{"formula": "Ba2YGaS5", "sg": "Cmc21", "xc": "r2SCAN+rVV10 and r2SCAN", "remark": "signs depend on the cell's orientation", "piezoelectric coefficient e15 [C m⁻²]": 0.05, "piezoelectric coefficient e24 [C m⁻²]": 0.04, "piezoelectric coefficient e31 [C m⁻²]": 0.01, "piezoelectric coefficient e32 [C m⁻²]": 0.29, "piezoelectric coefficient e33 [C m⁻²]": -0.12}
{"formula": "triclinic Li3Nb4O12", "sg": "P1", "xc": "r2SCAN and HSE06", "remark": "signs depend on the cell's orientation", "piezoelectric coefficient e11 [C m⁻²]": -1.10, "piezoelectric coefficient e12 [C m⁻²]": 0.50, "piezoelectric coefficient e13 [C m⁻²]": -0.28, "piezoelectric coefficient e14 [C m⁻²]": -0.86, "piezoelectric coefficient e15 [C m⁻²]": -2.57, "piezoelectric coefficient e16 [C m⁻²]": -2.20}
{"formula": "orthorhombic Al2GeO4", "sg": "Ama2", "xc": "r²SCAN", "remark": "signs depend on the cell's orientation", "piezoelectric coefficient e15 [C m⁻²]": 0.04, "piezoelectric coefficient e24 [C m⁻²]": 0.37, "piezoelectric coefficient e31 [C m⁻²]": 0.40, "piezoelectric coefficient e32 [C m⁻²]": 0.76, "piezoelectric coefficient e33 [C m⁻²]": 0.48}
{"formula": "clinohedrite (CaZnSiO4·H2O)", "xc": "r²SCAN", "remark": "signs depend on the cell's orientation", "piezoelectric coefficient e31 [C m⁻²]": 0.12, "piezoelectric coefficient e32 [C m⁻²]": -0.09, "piezoelectric coefficient e33 [C m⁻²]": 0.37, "piezoelectric coefficient e35 [C m⁻²]": -0.06}
{"formula": "4H-PbI2", "xc": "r2SCAN+rVV10 and r2SCAN", "remark": "signs depend on the cell's orientation", "piezoelectric coefficient e15 [C m⁻²]": 0.07, "piezoelectric coefficient e31 [C m⁻²]": 0.01, "piezoelectric coefficient e33 [C m⁻²]": 0.00}
{"formula": "rhombohedral TlClO3", "sg": "R3m", "xc": "r²SCAN", "remark": "signs depend on the cell's orientation", "piezoelectric coefficient e15 [C m⁻²]": -0.33, "piezoelectric coefficient e22 [C m⁻²]": -0.02, "piezoelectric coefficient e31 [C m⁻²]": -0.10, "piezoelectric coefficient e33 [C m⁻²]": -0.57}
{"formula": "triclinic Ag2NiGeS4", "sg": "P1", "xc": "r2SCAN and PBEsol+U", "remark": "signs depend on the cell's orientation", "piezoelectric coefficient e11 [C m⁻²]": 0.00, "piezoelectric coefficient e12 [C m⁻²]": -0.07, "piezoelectric coefficient e13 [C m⁻²]": 0.04, "piezoelectric coefficient e14 [C m⁻²]": 0.34, "piezoelectric coefficient e15 [C m⁻²]": 0.05, "piezoelectric coefficient e16 [C m⁻²]": -0.15}
{"formula": "Bi4MgO8", "sg": "P1", "xc": "r²SCAN", "remark": "signs depend on the cell's orientation", "piezoelectric coefficient e31 [C m⁻²]": 0.09, "piezoelectric coefficient e32 [C m⁻²]": 0.63, "piezoelectric coefficient e33 [C m⁻²]": 1.09, "piezoelectric coefficient e34 [C m⁻²]": 0.56, "piezoelectric coefficient e35 [C m⁻²]": -0.63, "piezoelectric coefficient e36 [C m⁻²]": -0.56}
{"formula": "triclinic CaLaMnSnO6", "sg": "P1", "xc": "r2SCAN+U and HSE06", "remark": "signs depend on the cell's orientation", "piezoelectric coefficient e21 [C m⁻²]": 0.01, "piezoelectric coefficient e22 [C m⁻²]": 0.02, "piezoelectric coefficient e23 [C m⁻²]": -0.02, "piezoelectric coefficient e24 [C m⁻²]": 0.00, "piezoelectric coefficient e25 [C m⁻²]": -0.11, "piezoelectric coefficient e26 [C m⁻²]": 0.06}
{"formula": "Cu3GaAl2Se6", "sg": "C2", "xc": "r²SCAN", "remark": "signs depend on the cell's orientation", "piezoelectric coefficient e34 [C m⁻²]": 0.03, "piezoelectric coefficient e36 [C m⁻²]": 0.02}
{"formula": "wurtz-kesterite Li2CoSnS4", "xc": "r2SCAN and PBEsol+U", "remark": "signs depend on the cell's orientation", "piezoelectric coefficient e11 [C m⁻²]": -0.22, "piezoelectric coefficient e12 [C m⁻²]": 0.13, "piezoelectric coefficient e13 [C m⁻²]": 0.13, "piezoelectric coefficient e15 [C m⁻²]": 0.05, "piezoelectric coefficient e24 [C m⁻²]": -0.06, "piezoelectric coefficient e26 [C m⁻²]": 0.10}
{"formula": "monoclinic CaMo2O7", "sg": "P21", "xc": "r²SCAN", "remark": "signs depend on the cell's orientation", "piezoelectric coefficient e14 [C m⁻²]": -0.01, "piezoelectric coefficient e16 [C m⁻²]": 0.15, "piezoelectric coefficient e21 [C m⁻²]": 0.12, "piezoelectric coefficient e22 [C m⁻²]": 0.04, "piezoelectric coefficient e23 [C m⁻²]": 0.19, "piezoelectric coefficient e25 [C m⁻²]": 0.00}